SiO<sub>2</sub> (P6<sub>3</sub>22), -2% uniaxial deformation along [1-100]
functional: DFT-HSE06
electron effective mass: 0.57 m_e
experiment: SiO2 (amorphous): electron mass 0.5 m_e (film, tunnelling effective mass, thermally grown thin oxide, Fowler-Nordheim tunnelling)